Compound  Symmetry  System  Functional  Remark  Result  expt.
LiRhO$_2$(0001)/CaZnF$_4$(101) interface  -  -  r2SCAN+rVV10  -  work of separation 1.53 J/m²; shortest distance across 1.85 Å; interface dipole -0.128 eV  -
Nb$_2$GaC(0001)/Ca$_5$P$_3$O$_{12}$F(0001) interface  -  -  r2SCAN+rVV10  this method failed a lab check: work of separation  work of separation 0.791 J/m²  -
CoSi$_2$(111)/SnS(100) interface  -  -  r2SCAN+rVV10  -  shortest distance across 2.76 Å; interface dipole 0.775 eV  -
Pm-3m PdCu3(100) on R-3c Al2O3(11-23)  -  -  r2SCAN+rVV10  -  shortest distance across 2.08 Å; interface dipole 0.843 eV  -
ZrC(100)/PbI$_2$(0001) [4H polytype] interface  -  -  r2SCAN+rVV10  -  shortest distance across 3.48 Å; interface dipole 0.179 eV  -
Si$_3$Ge(112) [diamond structure (110)]/CuGaSe$_2$(110)  -  -  r2SCAN+rVV10 with HSE06 band edges  -  valence offset (film less substrate) 0.486 eV; conduction offset (film less substrate) -0.0528 eV  -
TiAl$_3$(101)/InSbS$_3$(001) interface  -  -  r2SCAN+rVV10  this method failed a lab check: work of separation  work of separation 2.19 J/m²  -
a-ZrO$_2$ with a Ta$_3$Y overlayer  -  -  r2SCAN  a learned potential made the glass  work function of the parted electrode 3.03 eV; unrelaxed work of separation 3.87 J/m²  -
Mo(110) on YF3(111) (β-YF3 structure)  -  -  r2SCAN+rVV10  -  spacing 2.18 Å  -
BaNbO$_3$(110)/CuInS$_2$(110) interface  -  -  r2SCAN+rVV10  this method failed a lab check: work of separation  work of separation 1.26 J/m²  -
Ag(111)–rhombohedral trifluoride-type AlF$_3$(11$\bar{2}$0) interface  -  -  r2SCAN+rVV10 with HSE06 band edges  -  electron barrier 1.43 eV  -
SrHfO$_3$(010)/Ge(100)  -  -  r2SCAN+rVV10 with HSE06 band edges  -  valence offset (film less substrate) -3.52 eV; conduction offset (film less substrate) 1.55 eV  the interface of SrHfO3 with Ge: valence band offset = 3.27 eV (Ge's edge is the higher)
InGaN$_2$(100) [wurtzite (11-20)]/orthorhombic BaTiO$_3$(100)  -  -  r2SCAN+rVV10 with HSE06 band edges  -  valence offset (film less substrate) 1.28 eV; conduction offset (film less substrate) -0.644 eV  -
δ-NbN(100)/AlNbO$_4$(110) Schottky contact  -  -  r2SCAN+rVV10 with HSE06 band edges  this method failed a lab check: a barrier's change between two metals on one substrate  electron barrier 1.06 eV; hole barrier 4.06 eV  -
GeSe monolayer supported on ZrN(100)  -  -  r2SCAN+rVV10 with HSE06 band edges  this method failed a lab check: a barrier's change between two contacts, against spectra  electron barrier 0.199 eV; hole barrier 1.67 eV  -
GdTaO$_4$(001)/Ta$_3$N$_5$(110) interface  -  -  r2SCAN+rVV10  -  work of separation 1.49 J/m²; shortest distance across 2.01 Å; interface dipole -0.361 eV  -
PtS$_2$(0001)/CaSO$_4$(100)  -  -  r2SCAN+rVV10 with HSE06 band edges  -  valence offset (film less substrate) 2.92 eV; conduction offset (film less substrate) -4.10 eV  -
LuSn on amorphous HfO2  -  -  r2SCAN  a learned potential made the glass  work function of the parted electrode 3.22 eV; unrelaxed work of separation 2.77 J/m²  -
InN(11$\bar{2}$0)/RuSe$_2$(100) interface  -  -  r2SCAN+rVV10  -  work of separation 1.96 J/m²; shortest distance across 2.31 Å; interface dipole -0.274 eV  -
Zr$_3$InC$_2$ MAX phase  -  -  r2SCAN  -  volume 16.6 Å³/atom  -
YbPd(111)/hexagonal CdSe(10$\bar{1}$0) Schottky contact  -  -  r2SCAN+rVV10 with HSE06 band edges  this method failed a lab check: a barrier's change between two metals on one substrate  electron barrier -0.0199 eV; hole barrier 1.48 eV  -
cubic potassium hexachloroplatinate (110)/tetragonal copper indium diselenide (110)  -  -  r2SCAN+rVV10 with HSE06 band edges  -  valence offset (film less substrate) -2.20 eV; conduction offset (film less substrate) -0.0199 eV  -
MgWO$_4$(110)/c-BN(110)  -  -  r2SCAN+rVV10 with HSE06 band edges  -  valence offset (film less substrate) -1.56 eV; conduction offset (film less substrate) -2.54 eV  -
Sm(0001)/MoSe$_2$(0001) interface  -  -  r2SCAN+rVV10  -  shortest distance across 2.87 Å; interface dipole -1.17 eV  -
TiSi$_2$(010) [Fddd]/CaMg$_2$As$_2$(10$\bar{1}$1) Schottky contact, lattice match 2  -  -  r2SCAN+rVV10 with HSE06 band edges  this method failed a lab check: a barrier's change between two metals on one substrate  electron barrier 0.797 eV; hole barrier 1.05 eV  -
NbAs$_2$(001)/NdZn(110) interface, lattice match 4  -  -  r2SCAN+rVV10  -  work of separation 3.14 J/m²; shortest distance across 2.44 Å; contact potential 1.79 eV  -
Mg$_2$NF(101)/Bi$_2$Te$_2$Se(0001)  -  -  r2SCAN+rVV10 with HSE06 band edges  -  valence offset (film less substrate) 0.310 eV; conduction offset (film less substrate) 3.69 eV  -
BaZnO$_2$(10$\bar{1}$0)/WSe$_2$(0001) interface  -  -  r2SCAN+rVV10  -  work of separation 0.410 J/m²; shortest distance across 2.71 Å; interface dipole 0.352 eV  -
Hf$_4$GaC$_2$  Cmcm  (023) surface plane  r2SCAN  -  work function 3.65 eV  -
K(110)/TiO$_2$(110) [P4$_2$/mnm] interface  -  -  r2SCAN+rVV10  -  shortest distance across 2.44 Å; interface dipole -2.65 eV  -
Bi$_2$OS$_2$(001)/As$_2$Te$_3$(100) interface  -  -  r2SCAN+rVV10  -  work of separation 0.250 J/m²; shortest distance across 3.46 Å; interface dipole 0.102 eV  -
R-3m KDyS2(10-14) on P4mm BaTiO3(210), fit 4  -  -  r2SCAN+rVV10  -  work of separation 0.904 J/m²; shortest distance across 2.26 Å; interface dipole 0.582 eV  -